Computed values

r2SCAN+rVV10 run on C₁₄H₂₄Br₃CoN₄ in P1̄, #2 finished: elastic constant (C24) = 5.9 GPa, elastic constant (C25) = 0.1 GPa, elastic constant (C26) = -1.1 GPa, elastic constant (C34) = 8.0 GPa, elastic constant (C35) = 6.3 GPa, elastic constant (C36) = -0.9 GPa